Calculated properties

transition-state theory on r²SCAN+rVV10 run on clean tungsten (110) surface, reaction HfCp(NMe2)3 → C11H22HfN3* + H* (by C-H scission; HfCp(NMe2)3 = (cyclopentadienyl)tris(dimethylamido)hafnium) at a full inhibitor layer of N,N-dimethylaniline (bound by PhNMe2 → C8H10N* + ½ H2; 2.0 per nm²), less one molecule per cell,, at a gas pressure of 10 Pa, in a 1.48 nm² simulation cell (remark: not checked against measurements; with estimated vibrations) finished: Arrhenius parameter Ea for the rate constant from the adsorbed state at 250 °C = 0.62 eV, log10 of the prefactor of the reaction from the adsorbed state in s⁻¹ at 250 °C = 13.1, log10 of the rate constant from the adsorbed state in s⁻¹ at 250 °C = 7.2, log10 of the backward rate constant (s⁻¹) at 250 °C = 1.2, log10 of the reactive uptake coefficient at 250 °C = 0.0